First-principles data

## ZrTiZn2Cu2In2 [P-4m2]
GGA-PBEsol results
volume: 16.1 Å³/atom